Calculated properties

Within r²SCAN+D3(BJ), a nanosheet of Sb₂SSeTe (space group C2/m, No. 12) (thickness of 3 layers) is found to have an E_vac − E_CBM of 4.7 eV.